DFT results

formula, space group, method, calculated E_gap [eV]
CaCuSb, "P6_3/mmc, #194", HSE06, 0.3
Be2Ge2Sc, "P-3m1, #164", r²SCAN, 0.0